Computed values

Calculations on Bi₂NiLa [P4/nmm, #129] with r2SCAN+rVV10 yield an interband contribution to ε_2 at 3 eV of 11 and an interband contribution to ε_2 at 5 eV of 9.5.